Calculations on Al3 Cu1 Pt4 Sr2 (P-4m2, No. 115) with rev-vdW-DF2 yield a density of states within about 0.4 eV of the Fermi level of 0.451 states/eV per atom.
Calculations on B substituting for Ge in orthorhombic Cu2GeSe3 (Imm2) (1 in 5) with HSE06 hybrid DFT yield a density of states within about 0.4 eV of the Fermi level of 0.163 states/eV per atom.
With DFT-LDA, we obtain for Pt substituting for V in V (Im-3m) (6.25% Pt) a density of states within about 0.4 eV of the Fermi level of 1.262 states/eV per atom.
With r2SCAN meta-GGA, we obtain for a Ta-on-Zr substitution (12-fold site) in ordered Zr₀.₇₅Ti₀.₂₅Rh (P4/mmm, No. 123) (1 in 12) a density of states within about 0.4 eV of the Fermi level of 0.891 states/eV per atom.
Calculations on a Ti-on-Sc substitution in Sc4 Zr1 (C2/m, No. 12) (1 in 24) with AM05 yield a density of states within about 0.4 eV of the Fermi level of 1.575 states/eV per atom.
Calculations on Pd7 Rh2 (P-31m, No. 162) with HISS yield a density of states within about 0.4 eV of the Fermi level of 1.100 states/eV per atom.
Calculations on Ga4 Pt6 Sr1 (P-6m2, No. 187) with r²SCAN+SOC yield a density of states within about 0.4 eV of the Fermi level of 0.351 states/eV per atom.
With OFR2, we obtain for Nb1 O4 Sr2 (I4/mmm, No. 139) a density of states within about 0.4 eV of the Fermi level of 0.367 states/eV per atom.
Calculations on a neutral O interstitial in FePt4PdP (P4/mmm) (28-atom cell) with GAM (remark: not the ground state) yield a density of states within about 0.4 eV of the Fermi level of 0.622 states/eV per atom, a spin polarisation near the Fermi level of -43.70 %, a net spin moment of the cell of 18.02 μB and a largest spin moment on one atom of 3.491 μB.
Calculations on an Au-on-Ag substitution (7-fold site) in Ag8 La1 Te6 (R-3, No. 148) (1 in 16) with r²SCAN+rVV10 yield a density of states within about 0.4 eV of the Fermi level of 0.369 states/eV per atom.
With DFT (PBEsol), we obtain for the neutral Tb vacancy in B2 Co3 Tb1 (P6/mmm, No. 191) (36-atom cell) a density of states within about 0.4 eV of the Fermi level of 1.341 states/eV per atom, a spin polarisation near the Fermi level of -56.10 %, a net spin moment of the cell of 32.52 μB and a largest spin moment on one atom of 6.006 μB.
With r²SCAN+SOC, we obtain for a Hf-on-Nb substitution (3-fold site) in C3 Ga1 Nb4 (P6₃/mmc, No. 194) (4.17% Hf) a density of states within about 0.4 eV of the Fermi level of 0.273 states/eV per atom.
Calculations on a neutral W-on-Ta antisite defect (site 2 of 3) in Mo3 P8 Ta3 W2 (Pm, No. 6) (32-atom cell) with HSE06 hybrid DFT yield a density of states within about 0.4 eV of the Fermi level of 0.340 states/eV per atom.
With DFT (PBEsol), we obtain for NiAs-type ScTe a density of states within about 0.4 eV of the Fermi level of 0.788 states/eV per atom.
Calculations on C2 Mo1 N2 Ti3 (C2, No. 5) with r2SCAN meta-GGA yield a density of states within about 0.4 eV of the Fermi level of 0.357 states/eV per atom.
Calculations on Mo5 Nb7 (Cmmm, No. 65) with HISS yield a density of states within about 0.4 eV of the Fermi level of 0.712 states/eV per atom.